According to r2SCAN, an In atom (bonded to 5 O at 2.11 to 2.18 Å) in amorphous InGaZnO4 (cooled at 3 K/ps) (defect-free, quenched sample 3) (remark: such values missed their lab check, which had only other elements; a learned potential made the glass) has a ¹¹⁵In quadrupole coupling C_Q (eQV_zz/h) of -125 MHz and an electric-field-gradient (EFG) asymmetry η of 0.87.